DFT results

r²SCAN+rVV10 predicts that Na2LaCu2Te4 (space group C2/m) has a mean atomic volume of 28 Å3/atom.